Calculated properties

bare Cu(111), surface Cu atom (bonded to 9 Cu, and to Cl of the adsorbate; level with the adsorbate-free surface's top heavy atom; one of 6 alike) beside the adsorbed product of the step MoO2Cl* → MoO2* + Cl* (earlier: MoO2Cl2 dissociates at its bond to Cl), coverage 1.14 per nm²
functional: r²SCAN+rVV10
remark: the product may have lower forms
shortest bond length Cu-Cu: 2.47 Å
longest bond length Cu-Cu: 2.63 Å
bond length Cu-Cl (to the adsorbate): 2.34 Å